Simulation summary

When CH8N4O4S (space group P-1) (at 2 GPa) is calculated with HSE06+D3(BJ), the calculated energy gap is 6.99 eV.
When Zr2OF5 (space group I4/mmm, tetragonal) is calculated with DFT-r2SCAN, the reflectance R at λ = 589 nm is 0.728 %, the real refractive index (589 nm) is 1.063, the k (589 nm) is 0.165, the real refractive index (193 nm) is 1.817 and the k (193 nm) is 0.449.
When Rb2CsNbO4 (space group Aem2, orthorhombic) is calculated with DFT-PBEsol, the conduction-band effective mass is 0.54 mₑ.
When SiCl3 (space group R-3) (+0.75% shear strain between [1-100] and [11-20]) is calculated with r2SCAN+D3(BJ) (remark: doubtful), the directionally averaged hole effective mass (harmonic mean) is 2.318 mₑ.